DFT results

| Formula | Space group | Case | Functional | Remark | Net magnetic moment [μB per atom] |
|---|---|---|---|---|---|
| VGaMn3Se8 | R3m, no. 160 | ε_biax = +1% in the (0001) plane, all other strains zero | DFT (PBEsol) | doubtful | 0.49 |
| NiCo2Fe | P4/mmm, no. 123 | - | PBEsol+SOC | - | 1.60 |
| Fe4O5 | Cmcm, no. 63 | - | vdW-DF-cx | not the ground state | 1.89 |
| Co2PtSc | P4/mmm, no. 123 | - | r²SCAN-L | - | 0.68 |
| PbVO2 | R-3m, no. 166 | - | r²SCAN+rVV10 | - | 0.46 |
| TiCrN2 | Pm, no. 6 | using the CrWN2 cell parameters | OFR2 | - | 0.00 |
| CoFe5MnGe | P2/m, no. 10 | (100) biaxial strain, ε = +1% | HSE06 hybrid DFT | - | 2.50 |
| MnCuCo4Sn2 | P4/mmm | +1.5% biaxial strain in the (001) plane | DFT (PBEsol) | - | 0.71 |